LaNiO3 (space group Imma) by hybrid DFT (HSE06) -> electronic density of states near the Fermi level (within about 0.2 eV) 0.176 states/eV per atom
V4CP2N (space group P-3m1) by WC -> electronic density of states near the Fermi level (within about 0.2 eV) 0.591 states/eV per atom
Ag2MnPbTe4 (space group I-42m), on the lattice of Ag2HgPbTe4 by DFT (PBEsol) -> electronic density of states near the Fermi level (within about 0.2 eV) 0.481 states/eV per atom, spin polarisation of the electronic states near the Fermi level 40.85 %, largest local spin magnetic moment μ_spin 3.727 μB
ScPdCuGe2 (space group I-4m2) by DFT (r2SCAN) -> electronic density of states near the Fermi level (within about 0.2 eV) 0.337 states/eV per atom